DFT results

wurtzite Al0.83Sc0.17N doped with 2.08% Y on the cation sites, cell relaxed to zero stress, single Al39Sc8YN48 SQS, all units switched together via the layered hexagonal phase | DFT-PBEsol | switched charge density along c divided by two (Ps) 121.4 μC/cm2
gas-phase reaction SiMe3(Me-amd) → SiMe2(Me-amd) + Me, Me-amd: N,N'-dimethylacetamidinato | ωB97M-V//PBE0-D3(BJ) | BDE at 298 K 354.1 kJ mol⁻¹ | ΔG (298 K, 1 bar) 307 kJ mol⁻¹ | ΔG (500 K, 1 bar) 272 kJ mol⁻¹ | ΔG (700 K, 1 bar) 238 kJ mol⁻¹
monoclinic ZrO2 (P21/c), oxygen interstitial (O_i), charge -1, spin 1/2, about C1 symmetry, nucleus: Zr with 8 O at 2.06 to 2.37 Å, 2.36 Å from the atom with the most spin | DD-PBE0 on HSE06 geometries (remark: this charge is never the stable one) | e²qQ/h (⁹¹Zr) -33.8 MHz | ∫(ρ↑ − ρ↓) dV over the atom's Voronoi cell -0.004 electrons
amorphous InGaO_x (In/Ga = 1/1), O atom (bonded to 2 In and 1 Ga; 3.34 Å from the defect) at an O vacancy (charge +2; the missing O was bonded to 2 In and 1 Ga; nearest metals In at 2.1 Å, In at 2.4 Å, Ga at 2.6 Å, Ga at 3.6 Å and In at 3.7 Å) | DFT-r2SCAN (remark: not checked against measurements; a learned potential made the glass; includes a lasting rearrangement of the glass; without the cell's charged background, about 0.2 eV higher per unit of positive charge; with the core hole its sign may differ) | initial-state O 1s core-level shift (CLS) from the mean O binding energy in the defect-free film -0.27 eV | initial-state oxygen 1s core-electron binding energy minus that of the same atom without the defect -0.38 eV